First-principles data

Calculations on LiCd2InSe4 [I-42m] with DFT (PBEsol) yield a calculated density of 5.081 g/cm^3, an average nearest-neighbor distance of 2.567 Å, a cell length a of 6.030 Å, a unit-cell parameter c of 11.91 Å and an average distance from the Li site to its 4 nearest neighbors of 2.534 Å.
Calculations on Ag2Cu3In5 [P3m1] with MGGAC (remark: doubtful) yield a density of states N(E) averaged over approximately E$_F$ ± 0.2 eV of 0.329 states/eV per atom.
Calculations on MgZn$_6$S$_7$ [#160] with DFT (PBEsol) yield a m$_h$* (harmonic average over directions) of 0.493 m_e.
With DFT (r2SCAN), we obtain for MgBeCd4S6 [Cm] a volume per atom of 22.7 Å³ per atom.